Simulation summary

C15 NbCr2, substitutional indium impurity at the chromium site, 1 out of 16; DFT (LDA) (remark: doubtful: it includes the strain energy of another functional's geometry); substitution energy: 1.01 eV
Sc4AgZnGa2 [R-3m], substitutional titanium impurity at the scandium site (8-fold site), 1 out of 16; r2SCAN+D3(BJ); substitution energy: 0.59 eV
W2SeTe3 [P-3m1], substitutional arsenic impurity at the selenium site, 1 out of 8; DFT (LDA) (remark: doubtful: it includes the strain energy of another functional's geometry); substitution energy: 1.38 eV
MnHfF6 [Fm-3m], Nb substituting for Hf, 1 in 4; hybrid DFT (HSE06) (remark: doubtful: it includes the strain energy of another functional's geometry); substitution energy: 4.28 eV
ScAl2CNO [R-3m], Lu substituting for Sc (next to 6 C), 1 in 6; r2SCAN+rVV10 (remark: doubtful: it includes the strain energy of another functional's geometry); substitution energy: 0.43 eV
Cd4Zn2Se5Te [P3m1], Sb substituting for Se (site 2 of 5), 1 in 15; r2SCAN+rVV10; substitution energy: 2.39 eV
In4AlN5 [I-4m2], substitutional oxygen impurity at the nitrogen site (site 3 of 3), 1 out of 25; DFT (LDA) (remark: doubtful: it includes the strain energy of another functional's geometry); substitution energy: -2.02 eV
SrRh2As2 [P21/c], substitutional lanthanum impurity at the strontium site, 1 out of 8; r2SCAN-L (remark: doubtful: it includes the strain energy of another functional's geometry); substitution energy: -0.34 eV
hexagonal diamond silicon [P63/mmc], substitutional copper, 1 out of 72; r2SCAN+rVV10 (remark: doubtful); substitution energy: 1.90 eV
BaIr2Ga9 [P6/mmm], Pt substituting for Ir, 1 in 4; SevenNet-0 (machine-learned potential); substitution energy: -0.22 eV
SnAl4O7 [Pmn21], substitutional sulfur impurity at the oxygen site (site 4 of 4), 1 out of 28; AM05 (remark: doubtful: it includes the strain energy of another functional's geometry); substitution energy: 3.87 eV
CsPO2H2 [Pnma], substitutional antimony impurity at the phosphorus site, 1 out of 8; DFT (r2SCAN); substitution energy: 4.24 eV
Sr2SnO4 [P42/ncm], Ag substituting for Sr, 1 in 8; hybrid DFT (HSE06) (remark: doubtful: it includes the strain energy of another functional's geometry); substitution energy: 7.28 eV
BaMgAu2Al2 [P-3m1], substitutional lanthanum impurity at the barium site, 1 out of 9; r2SCAN+SOC (remark: doubtful); substitution energy: -0.15 eV
Sc4Pt2Zn [R-3m], Zr substituting for Sc (11-fold site), 1 in 16; hybrid DFT (HSE06); substitution energy: 0.63 eV
scandium niobate [Pnc2], substitutional tantalum impurity at the niobium site, 1 out of 8; DFT (r2SCAN) (remark: doubtful); substitution energy: -0.68 eV